{"formula": "perovskite-phase CaZrO3", "case": "P21/m phase, (001) film, biaxial strain of +1%", "xc": "r2SCAN+rVV10", "remark": "not checked against measurements", "mean distance between calcium and its coordinating neighbours [Å]": 2.452, "shortest bond distance involving calcium [Å]": 2.330, "effective coordination number of Ca": 6.3, "maximum displacement d_max of Ca from its ideal site [Å]": 0.31, "mean distance between zirconium and its coordinating neighbours [Å]": 2.105, "shortest bond distance involving zirconium [Å]": 2.084}